Computed values

crystal  symmetry  system  lab value  theory  remark  result
BiNaO6Zr2  P4mm  -  -  MACE-MPA-0+D3(BJ) (machine-learned potential)  -  lowest Γ-point phonon frequency excluding acoustic modes (imaginary reported as negative) -39.24 cm⁻¹
ordered Sn0.5Ge0.5  Pmm2  -3% strain applied along the [010] axis  -  DFT-r2SCAN  -  theoretical electronic band gap 0.00 eV
Pb2HfZrO6  P4/mmm  at 6 GPa  -  DFT-PBEsol  -  lattice parameter along the a axis 4.081 angstrom; c-axis length 8.164 angstrom; density ρ 9.526 g/cm³; mean nearest-neighbor separation 2.205 angstrom; shortest Pb–neighbor distance in the first coordination shell 2.879 angstrom; distance from Pb to its farthest first-shell neighbor 2.893 angstrom
GeHfO6Si  P2  -  -  SevenNet-l3i5 (machine-learned potential)  without LO-TO splitting  highest optical phonon frequency at Γ 1055 cm⁻¹
N6TiW5  C2/m  -  -  MS2  doubtful: it includes the strain energy of another functional's geometry  formation energy from the elements -0.21 eV atom⁻¹
AgSn3  Pm-3m  +1.5% shear strain between [001] and [110]  -  SevenNet-0 (machine-learned potential)  -  strain energy 0.014 meV/atom; τ_shear 0.011 GPa
HgLi2O6Si2  R-3  -  -  DFT-PBE  -  average volume per atom 13.4 A^3/atom
La2P2TeZn  P-6m2  ε_biax = +0.75% in the (0001) plane  -  PET-MAD-S 1.6 (machine-learned potential)  without LO-TO splitting  highest optical phonon frequency at Γ 417 cm⁻¹
As8Se9  R-3m  -  -  PBE+D3(BJ)  -  formation energy from the elements -0.11 eV atom⁻¹
Ga7P8Y  P3m1  -  -  DFT-PBEsol  -  me* 0.62 mₑ
wurtzite MgTe  -  ε_biax = -1.5% in the (0001) plane  -  optB88-vdW  without LO-TO splitting  highest optical phonon frequency at Γ 276 cm⁻¹
HfO6Pb2Ti  P4mm  -  -  SevenNet-l3i5 (machine-learned potential)  -  average volume per atom 13.9 A^3/atom
Al3P2As  P3m1  -2.4% biaxial strain in the (0001) plane  -  GW (G₀W₀@LDA)  -  theoretical electronic band gap 1.55 eV
B1 BrK  -  -  static permittivity = 4.78 (NaCl structure)  DFT-PBEsol  -  static dielectric constant 5.3
CoFeLa2O6  P-1  +3% strain applied along the [100] axis  -  DFT-PBEsol  doubtful: the gap is so narrow that the bands may be crossed or inverted  theoretical electronic band gap 0.03 eV
S2Se2TeZn5  R3m  +2.4% (10-10) biaxial strain, out-of-plane dimension fixed  -  DFT-PBE  -  mean nearest-neighbor separation 2.460 angstrom; shortest S–neighbor distance in the first coordination shell 2.383 angstrom; distance from S to its farthest first-shell neighbor 2.482 angstrom
ordered MoSe1.5Te0.5  P3m1  -  -  PBE+D3(BJ)  -  formation energy from the elements -0.56 eV atom⁻¹
ordered In0.25Ga0.75P  Cm  ε_biax = +1.2% in the (100) plane  -  DFT (LDA)  -  direction-averaged hole mass mh (harmonic mean) 0.180 mₑ
AlN3ScY  P3m1  -  -  SevenNet-l3i5 (machine-learned potential)  -  formation energy from the elements -1.48 eV atom⁻¹
ordered AlSb0.25As0.75  P-43m  +3% strain applied along the [001] axis  -  PBEsol+D3(BJ)  -  average volume per atom 24.0 A^3/atom
Bi2O2Te  I4/mmm  -  -  DFT-PBEsol  -  density of states within about 0.2 eV of the Fermi energy 0.046 states/eV per atom
ordered Si0.25Ge0.75  P3m1  -  -  DFT-r2SCAN  -  formation energy from the elements 0.03 eV atom⁻¹
CuGaOSe  R3m  -  -  MACE-MPA-0 (machine-learned potential)  -  formation energy from the elements -0.68 eV atom⁻¹
As5BaNi9  P6_3/mmc  -  -  DFT-PBE  -  largest atomic spin magnetic moment 0.000 μ_B